With r2SCAN, we obtain for monoclinic V8Zr3AuCa4O32 (Cm) a shear modulus of 38 GPa and a Young's modulus of 103 GPa.

Calculations on Sr2Mn2O5 (Pbam) with r2SCAN+rVV10 yield a shear modulus of 88 GPa and a Young's modulus of 214 GPa.

Calculations on ZrIrSi (Pnma) with r2SCAN yield a shear modulus of 120 GPa and a Young's modulus of 304 GPa.

Calculations on monoclinic HfTeSe4 (P2/m) with r2SCAN+D4 yield a shear modulus of 19 GPa and a Young's modulus of 47 GPa.

With r2SCAN+rVV10, we obtain for In2AsTe (P4/mmm) a shear modulus of 35 GPa and a Young's modulus of 89 GPa.

With r2SCAN+rVV10, we obtain for monoclinic In3AsSe3 (Cm) a shear modulus of 17 GPa and a Young's modulus of 43 GPa.

With r2SCAN+rVV10, we obtain for α-As2Te3 (C2/m) a shear modulus of 18 GPa and a Young's modulus of 45 GPa.

With r2SCAN+rVV10, we obtain for monoclinic Cd2Ge2As3N (C2) a shear modulus of 33 GPa and a Young's modulus of 86 GPa.

Calculations on rhombohedral Sn4Ti7 (R-3m) with r2SCAN+rVV10 yield a shear modulus of 48 GPa and a Young's modulus of 125 GPa.

Calculations on Re3Co (P63/mmc) with r2SCAN yield a shear modulus of 180 GPa and a Young's modulus of 461 GPa.

Calculations on Hf3Fe2Si3 (Cmcm) with r2SCAN+rVV10 yield a shear modulus of 103 GPa and a Young's modulus of 255 GPa.

Calculations on rhombohedral Pt3B2 (R-3c) with r2SCAN yield a shear modulus of 83 GPa and a Young's modulus of 225 GPa.

Calculations on tetragonal CaB4 (P4/mbm) with r2SCAN yield a shear modulus of 122 GPa and a Young's modulus of 287 GPa.

Calculations on Ti5OsNb18O36 (P3) with r2SCAN+U yield a shear modulus of 76 GPa and a Young's modulus of 197 GPa.

Calculations on triclinic Sr16GeV7O32 (P-1) with r2SCAN+U yield a shear modulus of 78 GPa and a Young's modulus of 196 GPa.

With r2SCAN+rVV10, we obtain for monoclinic TiAs2O7 (C2/c) a shear modulus of 56 GPa and a Young's modulus of 139 GPa.